Relaxed structures from a DFT study of NH3 on S's site in free-standing monolayer 2H-WS2

They can include metastable forms and reference structures, such as a clean host or a free molecule. Learned potentials proposed many of the starting structures, and made any amorphous part.

A slab (H3NS71W36, charge +2), relaxed in r2SCAN+rVV10:
111
Lattice="19.0199 0 0 -9.5099 16.4717 0 0 0 19" pbc="T T F"
S -0.026 1.845 7.627
S 3.198 1.859 7.65
S 15.838 1.852 7.643
S -1.61 4.575 7.643
S -7.936 15.518 7.65
S 6.35 1.836 7.668
S 9.514 1.834 7.668
S 12.678 1.837 7.666
S 1.594 4.572 7.653
S 4.765 4.585 7.671
S 7.929 4.58 7.672
S 11.093 4.579 7.671
S 14.256 4.581 7.667
S -3.177 7.319 7.666
S -0.001 7.314 7.664
S 3.175 7.315 7.671
S 6.344 7.323 7.673
S 9.51 7.321 7.673
S 12.676 7.321 7.671
S -4.756 10.061 7.669
S -1.585 10.062 7.666
S 1.588 10.062 7.666
S 4.759 10.064 7.672
S 7.925 10.062 7.673
S 11.093 10.061 7.673
S -6.34 12.8 7.668
S -3.17 12.808 7.667
S 0.002 12.81 7.666
S 3.175 12.81 7.666
S 6.347 12.81 7.671
S 9.507 12.798 7.671
S -4.749 15.553 7.659
S -1.583 15.558 7.667
S 1.588 15.559 7.665
S 4.76 15.56 7.663
S 7.933 15.55 7.653
W 6.34 0.003 9.23
W 9.513 0.003 9.23
W 12.685 0.006 9.227
W 15.867 0.012 9.217
W 18.987 0 9.22
H 1.587 0.914 9.154
W 7.931 2.748 9.235
W 11.097 2.749 9.234
W 1.57 2.773 9.221
W 4.773 2.758 9.234
W 14.263 2.751 9.232
W 17.422 2.752 9.176
W -0.002 5.469 9.217
W 3.168 5.482 9.236
W 6.345 5.496 9.238
W 9.511 5.492 9.238
W 12.676 5.493 9.236
W 15.844 5.489 9.232
W -1.588 8.229 9.228
W 1.586 8.229 9.229
W 4.758 8.233 9.237
W 7.926 8.235 9.239
W 11.094 8.234 9.238
W 14.262 8.232 9.234
W -3.171 10.977 9.231
W 0.001 10.977 9.228
W 3.172 10.98 9.231
W 6.344 10.98 9.236
W 9.508 10.975 9.238
W 12.68 10.975 9.235
W -4.758 13.725 9.231
W -1.584 13.726 9.229
W 1.589 13.727 9.228
W 4.761 13.729 9.229
W 7.931 13.732 9.236
W 11.093 13.704 9.234
W -6.319 16.46 9.224
N 0.126 1.759 10.554
S 3.188 1.848 10.801
S 6.349 1.831 10.798
S 9.515 1.83 10.798
S 12.681 1.831 10.795
S 15.868 1.834 10.776
S -1.58 4.558 10.776
S 1.571 4.565 10.8
S 4.761 4.582 10.802
S 7.929 4.576 10.802
S 11.095 4.576 10.802
S 14.261 4.578 10.798
S -3.17 7.319 10.796
S -0.002 7.305 10.785
S 3.168 7.317 10.797
S 6.341 7.323 10.804
S 9.511 7.32 10.804
S 12.68 7.321 10.802
S -4.752 10.062 10.798
S -1.583 10.061 10.792
S 1.585 10.061 10.793
S 4.755 10.066 10.798
S 7.923 10.064 10.804
S 11.096 10.062 10.802
S -6.336 12.803 10.798
S -3.169 12.809 10.793
S 0.003 12.81 10.791
S 3.174 12.814 10.792
S 6.342 12.816 10.797
S 9.508 12.803 10.802
S -7.932 15.533 10.801
S -4.751 15.555 10.798
S -1.583 15.557 10.792
S 1.591 15.558 10.791
S 4.767 15.567 10.785
S 7.927 15.575 10.799
H -0.654 2.215 11.073
H 0.657 1.447 11.373

A slab (H3NS71W36, charge +2), relaxed in r2SCAN+rVV10:
111
Lattice="19.0199 0 0 -9.5099 16.4717 0 0 0 19" pbc="T T F"
S 0.015 1.859 7.624
S 3.191 1.839 7.706
S 6.347 1.835 7.74
S 15.826 1.863 7.728
S 1.598 4.593 7.726
S 4.764 4.583 7.744
S -6.341 12.806 7.743
S -3.167 12.804 7.748
S 0.002 12.806 7.75
S 3.172 12.805 7.747
S 6.343 12.799 7.743
S 9.515 12.796 7.74
S -7.918 15.544 7.701
S 4.744 15.548 7.73
S 7.927 15.515 7.7
S -4.745 15.552 7.728
S -1.58 15.555 7.744
S 1.586 15.557 7.749
S 9.511 1.834 7.752
S 12.674 1.838 7.754
S -1.59 4.595 7.773
S 7.929 4.579 7.753
S 11.095 4.581 7.762
S 14.262 4.588 7.77
S -3.173 7.31 7.775
S 0.005 7.318 7.759
S 3.179 7.321 7.751
S 6.346 7.321 7.754
S 9.512 7.321 7.759
S 12.679 7.321 7.765
S -4.755 10.061 7.759
S -1.584 10.055 7.761
S 1.59 10.063 7.753
S 4.76 10.06 7.752
S 7.928 10.06 7.753
S 11.097 10.06 7.755
W 0.035 0.026 9.245
H 17.421 0.903 9.198
W 1.58 2.733 9.246
W 3.166 0.005 9.273
W 6.339 0.003 9.301
W 9.51 0.002 9.312
W 12.685 0.001 9.31
W -1.53 2.746 9.282
W 4.752 2.746 9.298
W 7.923 2.747 9.314
W 11.091 2.747 9.321
W 14.253 2.754 9.321
W 0.027 5.483 9.321
W 3.175 5.485 9.311
W 6.344 5.491 9.316
W 9.508 5.492 9.324
W 12.675 5.495 9.334
W 15.84 5.484 9.348
W -1.581 8.229 9.329
W 1.598 8.234 9.318
W 4.761 8.233 9.319
W 7.927 8.235 9.322
W 11.093 8.237 9.326
W 14.259 8.237 9.331
W -6.343 10.984 9.317
W -3.169 10.979 9.319
W 0.004 10.977 9.317
W 3.177 10.978 9.315
W 6.344 10.978 9.315
W 9.513 10.979 9.315
W -7.929 13.737 9.296
W -4.757 13.729 9.302
W -1.584 13.726 9.31
W 1.589 13.724 9.311
W 4.761 13.724 9.306
W 7.934 13.716 9.3
W 6.322 16.446 9.29
N 0.065 1.835 10.36
S 3.134 1.827 10.84
S -7.938 15.598 10.844
S 6.329 1.828 10.869
S 9.504 1.828 10.88
S 12.675 1.825 10.883
S 15.836 1.816 10.875
S 1.595 4.522 10.863
S 4.757 4.567 10.873
S 7.922 4.573 10.884
S 11.086 4.574 10.891
S 14.247 4.57 10.903
S -3.177 7.334 10.9
S 0.025 7.327 10.886
S 3.178 7.312 10.882
S 6.342 7.318 10.885
S 9.507 7.322 10.889
S 12.673 7.327 10.897
S -4.758 10.076 10.886
S -1.581 10.067 10.885
S 1.593 10.067 10.88
S 4.76 10.065 10.881
S 7.928 10.068 10.883
S 11.095 10.072 10.885
S -6.347 12.827 10.869
S -3.174 12.818 10.874
S 0.002 12.813 10.876
S 3.176 12.811 10.874
S 6.349 12.814 10.872
S 9.517 12.817 10.869
S 4.758 15.548 10.873
S -4.768 15.566 10.854
S -1.59 15.558 10.871
S 1.587 15.556 10.873
S 7.961 15.563 10.858
S -1.553 4.714 10.982
H -1.585 3.276 11.153
H 0.089 1.801 11.376

A slab (H3NS71W36, charge +2), relaxed in r2SCAN+rVV10:
111
Lattice="19.0199 0 0 -9.5099 16.4717 0 0 0 19" pbc="T T F"
S -0.027 1.843 7.633
S 3.198 1.867 7.63
S 1.608 4.592 7.619
S 6.351 1.837 7.659
S 9.516 1.834 7.662
S 12.683 1.835 7.663
S 15.851 1.843 7.665
S -1.599 4.561 7.656
S 4.771 4.587 7.656
S 7.936 4.58 7.662
S 11.101 4.578 7.666
S 14.264 4.577 7.669
S -3.173 7.314 7.666
S -0.003 7.316 7.656
S 3.179 7.322 7.657
S 6.35 7.325 7.659
S 9.517 7.321 7.665
S 12.683 7.319 7.668
S -4.756 10.061 7.668
S -1.589 10.064 7.662
S 1.585 10.064 7.657
S 4.759 10.066 7.659
S 7.93 10.063 7.663
S 11.098 10.061 7.668
S -6.343 12.804 7.669
S -3.176 12.812 7.665
S -0.004 12.812 7.66
S 3.17 12.811 7.658
S 6.343 12.808 7.661
S 9.51 12.799 7.666
S -7.942 15.526 7.653
S 7.923 15.546 7.655
S -4.76 15.559 7.661
S -1.589 15.56 7.663
S 1.585 15.559 7.661
S 4.756 15.559 7.659
W 3.172 -0.001 9.223
W 6.335 0.008 9.226
W 9.51 0.004 9.225
W 12.681 0.003 9.224
W 15.855 0 9.222
H 1.554 0.939 9.233
W 11.099 2.748 9.229
W 14.264 2.749 9.231
W -1.578 2.75 9.222
W 1.584 2.804 9.164
W 4.776 2.763 9.224
W 7.933 2.75 9.226
W -3.165 5.484 9.234
W 0.006 5.468 9.208
W 3.177 5.49 9.222
W 6.351 5.498 9.225
W 9.516 5.493 9.23
W 12.682 5.492 9.234
W -4.753 8.231 9.233
W -1.587 8.23 9.224
W 1.587 8.231 9.219
W 4.762 8.236 9.222
W 7.931 8.235 9.228
W 11.099 8.234 9.233
W -3.172 10.979 9.229
W -0.001 10.978 9.222
W 3.171 10.979 9.221
W 6.343 10.978 9.225
W 9.511 10.973 9.231
W 12.681 10.976 9.233
W -4.762 13.729 9.23
W -1.589 13.728 9.225
W 1.584 13.727 9.222
W 4.756 13.726 9.222
W 7.926 13.72 9.228
W 11.089 13.711 9.236
W 9.477 16.459 9.23
N -0.174 1.706 10.568
S 6.349 1.837 10.79
S 9.514 1.831 10.791
S 12.679 1.829 10.793
S 15.852 1.831 10.788
S 3.175 1.868 10.782
S -1.569 4.558 10.792
S 1.577 4.57 10.776
S 4.768 4.588 10.788
S 7.932 4.579 10.792
S 11.098 4.575 10.796
S 14.266 4.576 10.798
S -3.164 7.317 10.795
S 0.004 7.305 10.777
S 3.173 7.322 10.783
S 6.345 7.325 10.791
S 9.513 7.32 10.796
S 12.683 7.32 10.799
S -4.751 10.062 10.796
S -1.583 10.062 10.788
S 1.585 10.061 10.784
S 4.755 10.065 10.787
S 7.924 10.062 10.794
S 11.097 10.061 10.798
S -6.339 12.805 10.798
S -3.172 12.813 10.791
S -0.001 12.81 10.786
S 3.169 12.81 10.785
S 6.336 12.806 10.789
S 9.505 12.798 10.797
S -7.94 15.537 10.812
S 7.912 15.546 10.797
S -4.762 15.566 10.793
S -1.588 15.56 10.787
S 1.585 15.556 10.787
S 4.756 15.557 10.786
H 0.671 2.021 11.083
H -0.767 1.513 11.381

A slab (H3NS71W36), relaxed in r2SCAN+rVV10:
111
Lattice="19.0199 0 0 -9.5099 16.4717 0 0 0 19" pbc="T T F"
S -1.6 4.571 7.144
S 1.601 4.571 7.144
S 0 1.767 7.196
S 3.156 1.82 7.21
S 6.334 1.829 7.222
S 9.51 1.832 7.226
S 12.687 1.829 7.223
S 15.865 1.82 7.21
S 4.758 4.569 7.211
S 7.925 4.571 7.223
S 11.095 4.571 7.223
S 14.262 4.569 7.211
S -3.177 7.318 7.198
S 0 7.337 7.174
S 3.178 7.318 7.198
S 6.343 7.318 7.218
S 9.51 7.317 7.225
S 12.677 7.318 7.218
S -4.76 10.069 7.218
S -1.59 10.077 7.201
S 1.59 10.077 7.202
S 4.761 10.069 7.218
S 7.928 10.066 7.232
S 11.092 10.066 7.232
S -6.353 12.823 7.244
S -3.18 12.822 7.224
S 0 12.822 7.215
S 3.18 12.822 7.224
S 6.353 12.823 7.244
S -4.781 15.564 7.241
S -1.591 15.563 7.225
S 1.592 15.563 7.225
S 4.781 15.564 7.241
S 9.51 12.812 7.253
S -7.999 15.591 7.329
S 7.999 15.591 7.329
W -1.513 2.779 8.689
W 1.513 2.779 8.689
W 0 5.481 8.711
W 3.154 0.009 8.814
W 6.332 0.004 8.791
W 9.51 0.003 8.787
W 12.689 0.004 8.791
W 15.867 0.009 8.814
W 7.919 2.743 8.788
W 11.101 2.743 8.788
W 4.743 2.751 8.774
W 14.278 2.75 8.775
W -3.157 5.481 8.757
W 3.157 5.481 8.757
W 6.335 5.488 8.779
W 9.51 5.486 8.787
W 12.686 5.488 8.779
W -4.75 8.231 8.774
W -1.585 8.235 8.751
W 1.585 8.235 8.751
W 4.751 8.23 8.774
W 7.924 8.229 8.787
W 11.097 8.229 8.787
W -6.337 10.976 8.792
W -3.17 10.982 8.776
W 0 10.983 8.766
W 3.171 10.982 8.776
W 6.338 10.976 8.792
W 9.51 10.973 8.804
W -4.758 13.731 8.799
W -1.586 13.73 8.782
W 1.587 13.73 8.782
W 4.759 13.731 8.799
W 7.934 13.703 8.83
W 11.087 13.703 8.83
W 0 0.102 8.969
S 6.323 1.837 10.349
S 9.51 1.831 10.349
S 12.698 1.837 10.349
S 3.094 1.874 10.313
S 15.927 1.874 10.313
S -1.524 4.544 10.3
S 1.525 4.544 10.301
S 4.737 4.578 10.334
S 7.919 4.575 10.347
S 11.102 4.575 10.347
S 14.283 4.578 10.334
S -3.152 7.307 10.323
S 0 7.302 10.295
S 3.153 7.307 10.323
S 6.33 7.315 10.343
S 9.51 7.314 10.35
S 12.691 7.315 10.343
S -4.744 10.055 10.343
S -1.58 10.056 10.325
S 1.58 10.056 10.325
S 4.745 10.055 10.343
S -3.164 12.807 10.347
S 0 12.807 10.339
S 3.164 12.807 10.347
S -1.586 15.558 10.347
S 1.587 15.558 10.347
S 7.918 10.051 10.357
S 11.102 10.051 10.357
S -6.324 12.792 10.369
S 6.324 12.792 10.369
S 9.51 12.782 10.39
S -7.88 15.51 10.403
S 7.88 15.51 10.402
S -4.753 15.565 10.363
S 4.754 15.565 10.363
N 0.002 1.18 11.108
H -0.802 1.795 11.227
H 0.825 1.767 11.235
H -0.013 0.486 11.856

A slab (H3NS71W36), relaxed in r2SCAN+rVV10:
111
Lattice="19.0199 0 0 -9.5099 16.4717 0 0 0 19" pbc="T T F"
S 3.283 1.778 7.436
S 6.392 1.815 7.489
S 9.527 1.822 7.513
S 12.674 1.823 7.542
S 1.563 4.623 7.487
S 4.774 4.6 7.491
S 7.947 4.591 7.508
S 11.108 4.591 7.538
S 3.166 7.338 7.533
S 6.351 7.349 7.529
S 9.523 7.349 7.549
S -4.747 15.525 7.538
S -1.574 15.531 7.527
S 1.588 15.538 7.539
S 15.842 1.826 7.615
S -1.604 4.519 7.637
S 14.273 4.589 7.579
S -3.17 7.305 7.602
S -0.019 7.291 7.59
S 12.686 7.339 7.575
S -1.594 10.044 7.584
S -4.764 10.071 7.592
S 1.575 10.052 7.563
S 4.757 10.076 7.555
S 7.937 10.096 7.57
S 11.095 10.094 7.588
S -6.369 12.837 7.603
S -3.178 12.792 7.57
S -0.004 12.788 7.556
S 3.17 12.801 7.559
S 6.348 12.826 7.584
S 9.516 12.849 7.617
S 4.758 15.55 7.574
S -0.04 1.827 7.666
S -8 15.607 7.655
S 7.947 15.589 7.666
W 1.758 2.73 8.958
W 4.811 2.746 9.034
W 3.217 0.025 9.095
W 7.945 2.749 9.065
W 11.084 2.748 9.091
W 14.217 2.75 9.13
W -0.001 5.451 9.149
W 3.177 5.49 9.066
W 6.355 5.5 9.067
W 9.513 5.501 9.092
W 12.673 5.5 9.126
W 1.587 8.22 9.123
W 4.756 8.234 9.102
W 7.929 8.248 9.111
W 11.094 8.249 9.133
W -3.17 10.975 9.146
W -0.003 10.967 9.131
W 3.164 10.971 9.121
W 6.336 10.982 9.132
W -4.75 13.727 9.135
W -1.583 13.718 9.114
W 1.578 13.715 9.114
W 4.74 13.719 9.136
W -3.15 16.467 9.079
W 0 16.466 9.088
W 3.151 16.464 9.114
W 17.373 2.705 9.248
W 15.845 5.479 9.174
W -1.586 8.222 9.157
W 14.262 8.238 9.153
W -6.344 10.997 9.158
W 9.51 10.999 9.156
W 7.91 13.724 9.178
W -7.93 13.765 9.19
W 6.297 16.464 9.175
W 18.963 0.07 9.295
H 1.03 1.692 10.027
S 6.367 1.84 10.624
S 9.501 1.831 10.645
S 3.256 1.857 10.617
S 1.623 4.486 10.621
S 4.776 4.572 10.611
S 7.925 4.575 10.636
S 12.626 1.826 10.674
S 15.698 1.83 10.729
S 11.075 4.574 10.665
S 14.229 4.577 10.707
S -3.176 7.32 10.724
S 0.017 7.295 10.701
S 3.182 7.29 10.662
S 6.342 7.31 10.655
S 9.502 7.318 10.674
S 12.666 7.322 10.701
S 1.587 10.048 10.688
S 4.748 10.049 10.68
S -4.756 10.072 10.714
S -1.58 10.061 10.709
S 7.917 10.061 10.695
S 11.091 10.07 10.712
S -6.328 12.832 10.723
S -3.159 12.817 10.695
S -0.002 12.807 10.682
S 3.151 12.797 10.687
S 6.309 12.792 10.711
S 9.508 12.819 10.738
S 4.7 15.539 10.708
S -7.893 15.629 10.747
S -4.725 15.578 10.667
S -1.581 15.563 10.657
S 1.563 15.551 10.668
N -0.608 1.616 10.825
S -1.581 4.564 10.75
S 7.855 15.507 10.762
H 0.134 2.128 11.287
H 17.793 1.292 11.564

A slab (H3NS71W36, charge +1, net moment 1 μB), relaxed in r2SCAN+rVV10:
111
Lattice="19.0199 0 0 -9.5099 16.4717 0 0 0 19" pbc="T T F"
S 3.252 1.798 7.524
S 1.592 4.653 7.514
S -0.036 1.839 7.632
S 6.373 1.823 7.586
S 9.524 1.827 7.606
S 12.683 1.829 7.621
S 15.851 1.833 7.65
S -1.601 4.539 7.649
S 4.782 4.594 7.567
S 7.949 4.581 7.595
S 11.111 4.579 7.619
S 14.273 4.576 7.641
S -3.171 7.306 7.646
S -0.015 7.319 7.62
S 3.178 7.347 7.588
S 6.356 7.338 7.595
S 9.526 7.328 7.617
S 12.689 7.321 7.637
S -4.757 10.062 7.645
S -1.596 10.061 7.634
S 1.576 10.069 7.614
S 4.757 10.076 7.608
S 7.935 10.073 7.62
S 11.103 10.069 7.638
S -3.182 12.806 7.638
S -0.01 12.807 7.623
S 3.165 12.811 7.616
S 6.341 12.813 7.623
S 9.514 12.811 7.643
S -4.763 15.542 7.627
S -1.588 15.548 7.616
S 1.583 15.552 7.616
S 4.752 15.555 7.624
S 7.925 15.557 7.645
S -6.351 12.811 7.651
S -7.962 15.542 7.654
W 1.686 2.825 8.998
W 4.79 2.76 9.128
W 3.182 5.503 9.128
W 6.355 5.5 9.147
W 3.176 0.006 9.181
W 6.339 0.006 9.172
W 9.507 0 9.176
W 18.965 0.008 9.25
W 7.937 2.749 9.16
W 11.096 2.745 9.179
W 14.251 2.744 9.199
W 17.428 2.718 9.239
W -3.162 5.476 9.215
W 0.005 5.471 9.168
W 9.518 5.493 9.174
W 12.683 5.49 9.198
W -4.752 8.23 9.208
W -1.586 8.23 9.197
W 1.589 8.232 9.168
W 4.762 8.239 9.161
W 7.932 8.238 9.174
W 11.1 8.235 9.195
W -6.34 10.979 9.21
W -3.173 10.978 9.205
W -0.003 10.977 9.187
W 3.167 10.978 9.175
W 6.34 10.977 9.18
W 9.51 10.977 9.199
W -4.762 13.728 9.205
W -1.59 13.726 9.19
W 1.579 13.723 9.181
W 4.748 13.722 9.184
W 7.918 13.715 9.2
W 11.085 13.721 9.222
W 3.163 16.469 9.184
W 6.325 16.462 9.2
H 1.498 0.981 9.337
N -0.367 1.63 10.673
S 6.346 1.847 10.719
S 9.506 1.832 10.736
S 3.188 1.894 10.699
S 1.598 4.536 10.68
S 4.767 4.587 10.693
S 7.925 4.579 10.723
S 11.089 4.573 10.748
S 0.015 7.303 10.737
S 3.179 7.309 10.717
S 6.342 7.317 10.724
S 9.507 7.316 10.745
S 1.588 10.055 10.74
S 4.752 10.057 10.735
S 7.918 10.057 10.748
S -0.001 12.81 10.749
S 3.162 12.803 10.743
S -4.756 15.578 10.75
S -1.59 15.565 10.742
S 1.575 15.554 10.743
S 12.661 1.824 10.751
S 15.802 1.821 10.77
S -1.556 4.556 10.772
S 14.259 4.571 10.768
S -3.162 7.314 10.77
S 12.678 7.316 10.765
S -4.753 10.061 10.771
S -1.579 10.061 10.76
S 11.092 10.059 10.766
S -6.339 12.809 10.777
S -3.169 12.815 10.763
S 6.324 12.796 10.751
S 9.498 12.797 10.772
S 4.735 15.545 10.754
S 7.884 15.516 10.778
S -7.932 15.551 10.802
H 0.458 2.079 11.062
H 18.113 1.336 11.486

A slab (H3NS71W36, charge +1, net moment 1 μB), relaxed in r2SCAN+rVV10:
111
Lattice="19.0199 0 0 -9.5099 16.4717 0 0 0 19" pbc="T T F"
S 12.678 1.838 7.243
S 15.843 1.853 7.196
S -1.582 4.578 7.249
S 3.168 12.805 7.246
S 6.347 12.804 7.244
S 7.943 15.538 7.197
S -7.921 15.557 7.25
S 1.58 15.557 7.246
S 4.756 15.556 7.231
S 6.327 1.833 7.283
S 9.506 1.833 7.259
S 0.04 1.852 7.303
S 4.748 4.571 7.295
S 7.921 4.577 7.269
S 11.093 4.579 7.257
S 14.265 4.582 7.255
S -3.169 7.318 7.266
S 0.005 7.296 7.286
S 3.167 7.306 7.283
S 6.34 7.315 7.27
S 9.511 7.32 7.262
S 12.681 7.323 7.262
S -4.756 10.065 7.266
S -1.586 10.057 7.266
S 1.583 10.054 7.265
S 4.756 10.059 7.259
S 7.928 10.062 7.257
S 11.098 10.065 7.262
S -6.341 12.812 7.266
S -3.177 12.813 7.266
S -0.006 12.807 7.257
S 9.517 12.806 7.256
S -4.773 15.572 7.286
S -1.595 15.559 7.265
S 3.115 1.867 7.359
S 1.591 4.508 7.359
W 17.411 2.715 8.749
W 9.473 16.465 8.75
W 6.338 -0.001 8.84
W 9.512 0 8.818
W 12.684 0.003 8.799
W 15.874 0.013 8.77
W 7.93 2.747 8.832
W 11.099 2.746 8.816
W 14.272 2.743 8.807
W 6.345 5.492 8.843
W 9.513 5.491 8.826
W 12.679 5.49 8.821
W 15.847 5.485 8.825
W -4.755 8.233 8.829
W -1.587 8.229 8.834
W 1.584 8.233 8.84
W 4.76 8.238 8.832
W 7.928 8.237 8.827
W 11.096 8.235 8.826
W -6.341 10.981 8.829
W -3.171 10.979 8.828
W 0 10.978 8.824
W 3.171 10.981 8.819
W 6.343 10.983 8.817
W 9.51 10.979 8.822
W -4.761 13.727 8.834
W -1.587 13.726 8.824
W 1.587 13.727 8.81
W 4.761 13.727 8.799
W 7.928 13.732 8.808
W 11.09 13.725 8.825
W 3.154 0.009 8.861
W 4.77 2.753 8.87
W 0.001 5.47 8.86
W 3.185 5.498 8.87
W 1.539 2.718 9.001
S 4.777 15.568 10.346
S 3.238 1.815 10.447
S 6.368 1.824 10.409
S 9.523 1.827 10.385
S 12.691 1.824 10.37
S 15.892 1.812 10.351
S -1.592 4.52 10.371
S 1.606 4.64 10.448
S 4.778 4.587 10.427
S 7.938 4.576 10.397
S 11.099 4.571 10.385
S 14.261 4.566 10.38
S -3.173 7.313 10.393
S -0.008 7.322 10.406
S 3.179 7.346 10.409
S 6.348 7.33 10.397
S 9.513 7.322 10.39
S 12.679 7.317 10.389
S -4.756 10.064 10.391
S -1.585 10.066 10.39
S 1.587 10.074 10.39
S 4.759 10.077 10.385
S 7.924 10.07 10.385
S 11.093 10.066 10.389
S -6.347 12.812 10.393
S -3.169 12.81 10.39
S 0.006 12.814 10.381
S 3.178 12.82 10.371
S 6.341 12.822 10.37
S 9.501 12.812 10.38
S -4.757 15.548 10.406
S -7.975 15.577 10.371
S -1.576 15.553 10.39
S 1.597 15.557 10.371
S 7.931 15.601 10.352
N 0.502 2.121 11.075
H 0.386 1.122 11.24
H -0.409 2.548 11.243
H 1.126 2.468 11.804

A slab (H3NS71W36, charge +2), relaxed in HSE06:
111
Lattice="18.9535 0 0 -9.4768 16.4142 0 0 0 19" pbc="T T F"
S -0.025 1.838 7.632
S 15.784 1.845 7.649
S -1.603 4.558 7.649
S 6.326 1.83 7.672
S 9.479 1.828 7.672
S 12.634 1.83 7.669
S 3.184 1.853 7.656
S 1.588 4.557 7.657
S 4.747 4.568 7.674
S 7.9 4.564 7.676
S 11.054 4.563 7.674
S 14.208 4.564 7.671
S -3.165 7.293 7.67
S -0.001 7.29 7.666
S 3.163 7.291 7.674
S 6.321 7.297 7.675
S 9.476 7.295 7.676
S 12.632 7.295 7.674
S -4.74 10.026 7.672
S -1.581 10.028 7.668
S 1.582 10.028 7.668
S 4.742 10.029 7.674
S 7.897 10.027 7.675
S 11.054 10.026 7.676
S -6.319 12.757 7.672
S -3.16 12.764 7.671
S 0.001 12.766 7.668
S 3.162 12.766 7.668
S 6.324 12.765 7.673
S 9.474 12.755 7.674
S -7.91 15.467 7.656
S -4.732 15.499 7.663
S -1.578 15.505 7.671
S 1.581 15.505 7.668
S 4.742 15.505 7.666
S 7.904 15.496 7.657
H 1.581 0.911 9.147
W 6.317 0.002 9.23
W 9.479 0.003 9.229
W 12.639 0.005 9.226
W 15.81 0.01 9.216
W 18.918 0 9.221
W 4.755 2.749 9.233
W 7.902 2.738 9.234
W 11.057 2.739 9.232
W 14.214 2.74 9.231
W 17.364 2.741 9.18
W 1.563 2.766 9.222
W -0.002 5.453 9.217
W 3.156 5.465 9.235
W 6.321 5.476 9.236
W 9.478 5.473 9.236
W 12.633 5.473 9.235
W 15.79 5.47 9.231
W -1.582 8.201 9.226
W 1.579 8.202 9.227
W 4.74 8.205 9.234
W 7.898 8.207 9.237
W 11.055 8.205 9.236
W 14.213 8.204 9.232
W -3.16 10.939 9.229
W 0.001 10.94 9.226
W 3.16 10.942 9.229
W 6.321 10.942 9.234
W 9.474 10.937 9.236
W 12.636 10.937 9.234
W -4.741 13.679 9.23
W -1.579 13.678 9.228
W 1.582 13.679 9.226
W 4.743 13.681 9.227
W 7.902 13.684 9.235
W 11.053 13.658 9.233
W -6.295 16.402 9.225
N 0.123 1.755 10.543
S 3.176 1.842 10.796
S 6.326 1.825 10.792
S 9.481 1.823 10.791
S 12.636 1.824 10.789
S 15.809 1.826 10.772
S -1.575 4.546 10.773
S 1.566 4.555 10.795
S 4.744 4.567 10.796
S 7.9 4.561 10.796
S 11.056 4.56 10.795
S 14.211 4.561 10.793
S -3.159 7.294 10.79
S -0.002 7.283 10.78
S 3.156 7.294 10.79
S 6.318 7.298 10.797
S 9.477 7.295 10.797
S 12.635 7.295 10.795
S -4.736 10.027 10.792
S -1.578 10.027 10.785
S 1.579 10.027 10.786
S 4.737 10.032 10.791
S 7.895 10.029 10.797
S 11.057 10.027 10.795
S -6.315 12.759 10.792
S -3.158 12.765 10.787
S 0.002 12.765 10.785
S 3.162 12.769 10.786
S 6.318 12.77 10.79
S 9.474 12.758 10.796
S -7.905 15.48 10.795
S -4.733 15.5 10.795
S -1.577 15.502 10.787
S 1.584 15.503 10.785
S 4.748 15.511 10.779
S 7.895 15.516 10.795
H -0.659 2.215 11.057
H 0.642 1.445 11.368

A slab (H3NS71W36, charge +1, net moment 1 μB), relaxed in HSE06:
111
Lattice="18.9535 0 0 -9.4768 16.4142 0 0 0 19" pbc="T T F"
S 3.24 1.789 7.532
S 1.584 4.643 7.519
S -0.037 1.831 7.64
S 6.35 1.816 7.59
S 9.49 1.821 7.61
S 12.639 1.824 7.626
S 4.764 4.579 7.571
S 7.92 4.566 7.598
S 11.071 4.564 7.623
S 14.223 4.561 7.645
S -0.017 7.296 7.625
S 3.165 7.324 7.591
S 6.332 7.314 7.598
S 9.492 7.303 7.62
S 12.644 7.297 7.64
S -4.741 10.028 7.649
S -1.591 10.028 7.639
S 1.57 10.035 7.618
S 4.74 10.042 7.611
S 7.906 10.039 7.623
S 11.063 10.035 7.641
S -3.172 12.762 7.643
S -0.011 12.763 7.627
S 3.153 12.768 7.62
S 6.318 12.769 7.627
S 9.48 12.768 7.647
S -4.747 15.488 7.632
S -1.583 15.494 7.621
S 1.576 15.499 7.621
S 4.735 15.502 7.628
S 15.797 1.828 7.657
S -1.597 4.523 7.656
S -3.161 7.282 7.65
S -6.329 12.768 7.656
S -7.936 15.49 7.662
S 7.896 15.504 7.651
W 1.678 2.821 9
W 4.773 2.751 9.127
W 3.17 5.487 9.127
W 6.332 5.482 9.145
W 3.166 0.003 9.184
W 6.316 0.006 9.173
W 9.473 0.001 9.175
W 7.909 2.74 9.158
W 11.056 2.736 9.178
W 14.201 2.735 9.199
W 17.366 2.709 9.243
W -3.153 5.459 9.215
W 0.003 5.455 9.17
W 9.484 5.475 9.172
W 12.638 5.472 9.197
W -4.737 8.202 9.207
W -1.581 8.203 9.197
W 1.582 8.206 9.168
W 4.744 8.213 9.159
W 7.903 8.21 9.172
W 11.06 8.207 9.194
W -6.319 10.942 9.209
W -3.162 10.941 9.204
W -0.004 10.941 9.187
W 3.155 10.941 9.174
W 6.317 10.94 9.178
W 9.476 10.94 9.197
W -4.745 13.681 9.206
W -1.585 13.679 9.189
W 1.573 13.676 9.181
W 4.73 13.675 9.184
W 7.889 13.668 9.2
W 11.046 13.673 9.222
W 3.151 16.412 9.184
W 6.302 16.405 9.202
W 18.895 0.006 9.253
H 1.497 0.977 9.349
N -0.37 1.62 10.669
S 6.323 1.842 10.714
S 9.472 1.827 10.73
S 12.616 1.819 10.746
S 3.178 1.891 10.693
S 1.595 4.527 10.678
S 4.749 4.573 10.687
S 7.896 4.564 10.717
S 11.049 4.558 10.741
S 0.014 7.281 10.733
S 3.168 7.286 10.712
S 6.319 7.293 10.718
S 9.472 7.291 10.739
S 1.582 10.022 10.735
S 4.735 10.024 10.73
S 7.889 10.022 10.742
S -0.002 12.766 10.744
S 3.15 12.76 10.738
S 6.3 12.751 10.745
S -4.737 15.523 10.748
S -1.584 15.512 10.737
S 1.569 15.501 10.738
S 4.716 15.491 10.75
S 15.745 1.815 10.767
S -1.553 4.546 10.768
S 14.207 4.557 10.764
S -3.152 7.291 10.765
S 12.632 7.292 10.759
S -4.737 10.027 10.766
S -1.574 10.028 10.756
S 11.052 10.024 10.76
S -6.318 12.764 10.772
S -3.158 12.771 10.759
S 9.463 12.752 10.767
S -7.903 15.494 10.797
S 7.852 15.46 10.777
H 0.455 2.067 11.056
H 18.045 1.33 11.481
